| compound | case | method | remark | minimum Br–O interatomic distance in charge state +1 [Å] | magnitude of the Br displacement from its lattice site for defect charge +1 [Å] | minimum Br–Y interatomic distance in charge state 0 [Å] | magnitude of the Br displacement from its lattice site for defect charge 0 [Å] | minimum Br–Y interatomic distance in charge state -2 [Å] | magnitude of the Br displacement from its lattice site for defect charge -2 [Å] |
|---|---|---|---|---|---|---|---|---|---|
| trigonal YOF | Br-on-F substitution | DD-RSH-CAM | this charge state isn't settled | 2.53 | 0.36 | 2.63 | 0.16 | 2.62 | 0.32 |